First-principles data

Crystal	Symmetry	Case	Theory	Remark	Result	experiment
YLu2ScO6	R3	-	HSE06	-	computed smallest direct gap 5.917 eV	-
4H-Ge	-	-3% biaxial strain in the (10-10) plane	PBEsol0	doubtful: the step to a band edge, which was taken from another method's bands, may not hold here	computed band gap 0.26 eV	-
orthorhombic SnHg2Zn2S5	Imm2	-	PBEsol	-	hole mass (harmonic mean over directions) 1.337 m_e	-
bcc Sr	-	-	PBEsol	-	density of states within about 0.2 eV of the Fermi level 1.127 states/eV per atom; shear modulus (Hill average) 7.06 GPa; Young's modulus (Hill average) 17.81 GPa; elastic constant C11 15.19 GPa; elastic constant C12 11.15 GPa; elastic constant C44 15.16 GPa	Sr (Fm-3m): shear modulus 6.08 GPa; Sr (α (A1), Fm-3m): Young's modulus 15.7 GPa (298 K)
Bi2Sb2Se3Te3	-	freestanding sheet	PBE	doubtful	electron affinity 4.92 eV	-
ScInAl2N4	P3m1	at 1.5 GPa	r2SCAN	-	lowest optical phonon at the zone centre (negative if imaginary) 75.94 cm⁻¹; mean electronic relative permittivity 5.410; long-wavelength refractive index (mean over directions) 2.326	-
orthorhombic Ge3SiO8	Cmmm	+1.5% biaxial strain in the (100) plane	AM05	-	electron effective mass 0.23 m_e	-
orthorhombic GaAl5As6	Pmm2	-	r2SCAN	-	lowest optical phonon at the zone centre (negative if imaginary) 64.72 cm⁻¹; mean electronic relative permittivity 8.678; long-wavelength refractive index (mean over directions) 2.946	-
In6AlP7	I-4m2	-	LDA	-	lattice constant a 4.087 Å; lattice constant c 40.36 Å; density 4.595 g/cm³; mean distance to the nearest neighbour 2.491 Å; shortest distance from Al to its first shell of neighbours 2.392 Å; longest distance from Al to its first shell of neighbours 2.392 Å	-
CsBrF	I4/mmm	-	r2SCAN	doubtful: it includes the strain energy of another functional's geometry	formation energy -2.01 eV/atom	-
hexagonal ZrRuSi	P-62m	+6.75% shear strain between [1-100] and [11-20]	PBE	-	density of states within about 0.2 eV of the Fermi level 0.455 states/eV per atom	-
wurtzite GaN	P63mc	started as wurtzite	LDA	doubtful: it includes the strain energy of another functional's geometry	energy relative to the P63mc structure -281.6 meV/atom	-